Computed values

r²SCAN predicts that Cu$_{2}$BeSiTe$_{4}$ [I$\bar{4}$2m] has a κ$_{L}$ along a at 300 K (BTE, r2SCAN) of 14.44 W/(m K), a lattice thermal conductivity along the b axis at 300 K (BTE, r2SCAN) of 14.44 W/(m K), a phonon thermal conductivity along the c axis at 300 K from r2SCAN Boltzmann transport calculations of 11.26 W/(m K), a thermal-conductivity-weighted median phonon mean free path at 300 K from r2SCAN BTE calculations of 154.8 nm, a mean κ$_{lat}$ at 300 K with no phonon–isotope scattering (r2SCAN phonon BTE) of 13.86 W/(m K) and a τ$_{4ph}$⁻¹/τ$_{tot}$⁻¹ for heat-carrying modes (r2SCAN-BTE, T = 300 K) of 13.4 %.